DFT results

Formula & Symmetry & Theory & Shear modulus G [GPa] & Young's modulus [GPa] & Poisson ratio & Crystal density [g/cm³] & Bulk modulus B [GPa] & Universal anisotropic index \\
\hline
Co3Pt7 & C2/m, monoclinic & r2SCAN & 96.3 & 255 & 0.32 & 18 & 241 & 0.51 \\
NiSn2 & Fm-3m & r2SCAN & 38.1 & 101 & 0.32 & 8.17 & 94.5 & 0.21 \\
SrAgSeF & P4/nmm & r2SCAN & 28.7 & 74.2 & 0.29 & 6.04 & 58.3 & 0.35 \\
Al2As2Ca & R-3m, rhombohedral & r2SCAN & 44.2 & 108 & 0.22 & 3.48 & 63.9 & 0.48 \\
B10Ba2H2Na2O19 & C2, monoclinic & r2SCAN & 41.0 & 106 & 0.30 & 3.42 & 86.4 & 3.5 \\
As8Se9 & R-3m & r2SCAN+rVV10 & 25.4 & 62.9 & 0.24 & 5.56 & 32.4 & 2.5 \\
B14Ho4Ni & P4/mnc, tetragonal & r2SCAN & 165 & 386 & 0.17 & 7.49 & 193 & 0.08 \\
CaCo5Zn7 & Imm2, orthorhombic & r2SCAN & 44.8 & 118 & 0.32 & 7.31 & 111 & 2.2 \\
Hf8C3N4 & C2/m & r2SCAN & 174 & 421 & 0.21 & 13.2 & 246 & 0.02 \\
YbZn13 & Fm-3c, cubic & r2SCAN & 50.2 & 127 & 0.26 & 7.88 & 89.5 & 0.35 \\
AgGa2Sr3 & Cmmm, orthorhombic & r2SCAN & 16.4 & 42.1 & 0.28 & 4.82 & 32.6 & 2.4 \\
ordered ReSe0.5S1.5 & P-1, triclinic & r2SCAN+rVV10 & 36.9 & 91.0 & 0.23 & 7.93 & 36.0 & 9.3 \\
CaCoLa2Mg & P4/mmm, tetragonal & r2SCAN & 19.5 & 49.8 & 0.28 & 4.39 & 37.5 & 0.12 \\
Ba6PdS5 & C2/m, monoclinic & r2SCAN+rVV10 & 24.8 & 62.5 & 0.26 & 4.61 & 43.8 & 0.90 \\
MgO6V2Zr & P1, triclinic & r2SCAN+U & 85.0 & 221 & 0.30 & 4.82 & 185 & 0.08 \\
CTeY2 & R-3m, rhombohedral & r2SCAN & 59.9 & 147 & 0.23 & 5.88 & 90.8 & 0.14 \\
PtYZn & P-62m, hexagonal & r2SCAN & 33.3 & 90.9 & 0.36 & 9.92 & 112 & 0.13 \\
Ga3Ge2Sr3 & Cmcm, orthorhombic & r2SCAN & 32.0 & 77.5 & 0.21 & 4.87 & 44.4 & 0.17 \\
Ir4La6Pd & I-42m, tetragonal & r2SCAN & 12.4 & 35.4 & 0.43 & 10 & 81.9 & 2.5 \\
CoPtRh & I4mm, tetragonal & r2SCAN & 111 & 288 & 0.30 & 14.6 & 238 & 0.56 \\
Hf2InTa & P4/mmm, tetragonal & r2SCAN & 43.8 & 117 & 0.34 & 13 & 122 & 6.7 \\
InPr2Pt2 & P4/mbm, tetragonal & r2SCAN & 32.1 & 86.5 & 0.35 & 10.8 & 94.2 & 0.71 \\
BaAg4Ge2 & Cmmm & r2SCAN & 28.6 & 75.1 & 0.31 & 7.88 & 67.4 & 0.73 \\
Au2RhSc & I4/mmm, tetragonal & r2SCAN & 65.6 & 174 & 0.32 & 13.5 & 164 & 0.59 \\
CsNa3P4O12·4H2O & Imm2 & r2SCAN & 18.3 & 45.7 & 0.25 & 2.53 & 29.4 & 0.35 \\
AlCo2Pr2 & C2/c, monoclinic & r2SCAN & 24.3 & 64.9 & 0.34 & 6.84 & 64.6 & 0.19 \\
MgCd3Te4 & P-43m & r2SCAN+rVV10 & 13.4 & 36.2 & 0.36 & 5.28 & 41.6 & 0.97 \\
ZrMn6Ge6 & P6/mmm & r2SCAN & 103 & 249 & 0.21 & 7.74 & 144 & 0.18 \\
BaGaNi & C2/m, monoclinic & r2SCAN+rVV10 & 7.0 & 18.8 & 0.35 & 5.55 & 8.8 & 12 \\
InRhRuZr & F-43m, cubic & r2SCAN & 95.0 & 244 & 0.29 & 10.2 & 191 & 0.02 \\
BaGaNdO4 & P2_12_12_1, orthorhombic & r2SCAN & 55.1 & 142 & 0.29 & 6.66 & 108 & 0.49 \\
Sc3Se2Te2 & C2/m, monoclinic & r2SCAN+rVV10 & 37.3 & 91.8 & 0.23 & 5.19 & 56.7 & 0.41 \\